{"formula": "SrCaEr6Ir14Si14", "sg": "P4mm, No. 99", "xc": "r²SCAN", "elastic shear modulus [GPa]": 103, "elastic modulus [GPa]": 255}
{"formula": "La5Ge4", "sg": "Pnma", "xc": "r²SCAN", "elastic shear modulus [GPa]": 27, "elastic modulus [GPa]": 70}
{"formula": "ScCoSi", "sg": "P-62m, No. 189", "xc": "r²SCAN", "elastic shear modulus [GPa]": 79, "elastic modulus [GPa]": 195}
{"formula": "V2(BF4)F6", "sg": "P1, No. 1", "xc": "r2SCAN+U+rVV10", "elastic shear modulus [GPa]": 8, "elastic modulus [GPa]": 21}
{"formula": "Ta3Co3GaSn2", "sg": "Imm2, No. 44", "xc": "r²SCAN", "elastic shear modulus [GPa]": 82, "elastic modulus [GPa]": 214}
{"formula": "Pd4Te", "sg": "P-421c, No. 114", "xc": "r²SCAN", "elastic shear modulus [GPa]": 27, "elastic modulus [GPa]": 77}
{"formula": "Sc6(CN2)3N4", "sg": "C2/m, No. 12", "xc": "r²SCAN", "elastic shear modulus [GPa]": 45, "elastic modulus [GPa]": 122}
{"formula": "Ta2Co3Si", "sg": "P63/mmc, No. 194", "xc": "r²SCAN", "elastic shear modulus [GPa]": 135, "elastic modulus [GPa]": 346}